{"compound": "TlAgPdBr5", "space_group": "C2/c", "method": "r2SCAN+rVV10", "band centre from the Fermi level (filled shells, Pd 4d) [eV]": -3.24, "electrons per atom (filled shells, Br 4p)": 5.3, "band centre from the Fermi level (filled shells, Br 4p) [eV]": -2.65}